First-principles data

Crystal & Theory & Remark & Result \\
\hline
Pa-3 PdAs2(100) on Pnma AlO2H(100) & r2SCAN+rVV10 & - & shortest interatomic distance across the interface 2.73 angstrom; interface dipole potential 0.225 eV \\
Ni(001) on an In2O3(11−20) (corundum type) substrate & r2SCAN+rVV10 & this method failed a lab check: a work of adhesion's change between two substrates & work of separation 2.30 J/m²; min(W_sep, 2γ_metal) 2.30 J/m²; contact angle 102 ° \\